Computed values

When Ga4GeSb2Te (space group I-42m) is calculated with r2SCAN+rVV10, the r2SCAN phonon thermal conductivity in the a direction at 300 K from Boltzmann transport theory is 14.00 W/(m·K), the r2SCAN lattice thermal conductivity κL in the b direction at 300 K from the phonon Boltzmann equation is 14.00 W/(m·K), the κL along c at 300 K (r2SCAN-BTE) is 12.29 W/(m·K), the r2SCAN BTE mean free path Λ50 at 50% thermal conductivity accumulation at 300 K is 123.9 nm, the κL (avg., isotopically pure, 300 K, r2SCAN-BTE) is 13.73 W/(m·K) and the four-phonon (4ph) share of scattering among the phonons responsible for heat transport at 300 K from the Peierls–Boltzmann equation in r2SCAN is 11.5 %. When TlV4O8 (space group Cm) is calculated with r2SCAN+U, the elastic shear modulus is 58 GPa and the E-modulus is 154 GPa. We ran r2SCAN, harmonic on Ir3Ge7 (space group Im-3m) and found that its ω_max (r2SCAN) is 282 1/cm, its lowest cell-doubling phonon frequency (r2SCAN, negative if imaginary) is 67 1/cm, its ratio of upper to lower edge energy of the lowest-energy phonon gap with the r2SCAN meta-GGA (taken as 1 if gapless) is 1, its square root of the one-axis MSD of germanium atoms at 0 K calculated with the r²SCAN functional is 0.0383 Å, its average vibrational frequency of Ge (r2SCAN) is 180 1/cm and its mean force constant of Ge (r2SCAN) is 151 N/m. When Tl2S3 (space group Cc) is calculated with r2SCAN meta-GGA, the computed energy band gap is 0.6 eV. We ran r2SCAN meta-GGA on wurtsalt ZnZrN2 (space group P3m1) and found that its κL along the highest-κ direction at 300 K (r2SCAN, BTE) is 8.25 W/(m·K). When Sr4GaSn3 (space group Pmm2) is calculated with r2SCAN meta-GGA, the density is 4.74 g/cm³, the decomposition energy ΔEd (compound minus competing phases) is 15 meV per atom, the cohesive energy (E_coh) is 3.21 eV atom⁻¹ and the DOS at the Fermi level is 0.27 per eV per atom. We ran Boltzmann equation in the hybrid HSE06 on Cd2TeSe (space group R3m) (temperature: 300) and found that its HSE06-BTE ⟨κl⟩ at 300 K is 5.22 W/(m·K), its lattice thermal conductivity along the least conductive direction at 300 K (BTE, HSE06) is 5.08 W/(m·K), its ratio of maximum to minimum directional lattice thermal conductivity at 300 K from the Boltzmann transport equation with HSE06 is 1.04 and its average phonon linewidth-to-frequency ratio at 300 K from the Boltzmann transport equation with HSE06 is 2.68 %. We ran r2SCAN meta-GGA on SrAu5Cd (space group I-4m2) (without spin polarization) and found that its bulk modulus K is 98 GPa. When the (211) surface of MnAu2 (space group I4/mmm) is calculated with r2SCAN meta-GGA, the surface energy σ is 1.2 J m⁻². When the (110) surface of Ti4MnBi2 (space group I4/mcm) is calculated with r2SCAN+rVV10, the surface energy σ is 1.0 J m⁻². We ran r2SCAN meta-GGA on AlNb3N4 (space group Pm-3m) and found that its plasma frequency anisotropy ωp,mid/ωp,max along the principal axes is 1, its total solar absorptance of a smooth, flat surface is 13 %, its T_vis (daylight, 10 nm thick film) is 48 %, its −Re(ε)/Im(ε) at a wavelength of 633 nm is 4.99, its reflectance (633 nm) is 92 % and its difference in reflectivity between polarization directions at a wavelength of 633 nm is 0 points. When SrPd3O6 (space group Cmmm) (temperature: 300, mass of: Sr, mass: 300.0) is calculated with Boltzmann equation in r2SCAN, with Sr's mass set to 300, the mean phonon Γ/ω at 300 K (r2SCAN BTE, atomic mass of one species altered) is 0.53 %, the share of κ_lat due to interband phonon tunnelling at 300 K (r2SCAN, Boltzmann equation, mass substitution on one element) is 0.48 %, the four-phonon contribution to the total scattering rate of heat-carrying phonons at 300 K with one element's mass modified (BTE, r2SCAN) is 8.3 % and the phonon mean free path at 50% cumulative lattice thermal conductivity at 300 K (BTE, r2SCAN, one element's mass changed) is 120.4 nm. When TbCdSn(10-14) surface (space group P63/mmc) is calculated with r2SCAN meta-GGA, the surface energy σ is 1.0 J m⁻². When Ba2CaSn2N2(110) surface (space group P21/m) is calculated with r2SCAN meta-GGA, the WF is 3.3 eV. When BaSr2Ti2O7 (space group I4/mmm) is calculated with Boltzmann equation in r2SCAN, the mean relative spectral width of the phonon modes at 300 K from Boltzmann transport theory at the r²SCAN level is 12.49 %. When In4SbTe3(101) surface (space group I4/mmm) is calculated with r2SCAN+rVV10, the surface energy σ is 0.5 J m⁻². We ran r2SCAN meta-GGA on ScMo2O6 (space group P21/c) (remark: the magnetic order is undecided) and found that its net spin moment is 0.0 μB per atom. We ran r2SCAN meta-GGA on MgPt2(211) surface (space group Fd-3m) and found that its surface energy σ is 1.3 J m⁻². We ran derived from AMSET without the carriers' screening of phonons (r2SCAN's bands fitted to HSE06's, with spin-orbit coupling), and from the phonons' Boltzmann equation (r2SCAN) on Be2SnGeAs4 (space group I-4) and found that its peak p-type ZT at 600 K with the lattice thermal conductivity scaled from 300 K is 0.143. When BaSrTi2O6 (space group I4mm) is calculated with r2SCAN+rVV10, the net spin moment is 0.0 μB per atom. We ran r2SCAN+rVV10 on La2Sb (space group I4/mmm) and found that its density is 6.81 g/cm³, its decomposition energy ΔEd (compound minus competing phases) is -36 meV per atom, its cohesive energy (E_coh) is 4.84 eV atom⁻¹ and its DOS at the Fermi level is 0.90 per eV per atom. In the lab, it shows a density of 6.87 g/cm³ (298 K, X-ray density). When Al2CTe (space group I-42d) is calculated with r2SCAN+rVV10, the density is 4.33 g/cm³, the decomposition energy ΔEd (compound minus competing phases) is 89 meV per atom and the cohesive energy (E_coh) is 4.69 eV atom⁻¹. We ran HSEsol on Ba2AsCl (space group I41/amd) and found that its low-frequency dielectric constant is 15. When UFe2Si2 (space group I4/mmm) is calculated with r2SCAN meta-GGA, the mean imaginary relative permittivity ε″ due to interband transitions in the 800–2500 nm range is 32.2, the average 700–1350 nm optical absorption per particle volume for a small spherical nanoparticle in water is 5.9 μm² per μm³ and the average 400–700 nm optical absorption per particle volume for a small spherical nanoparticle in water is 16.9 μm² per μm³.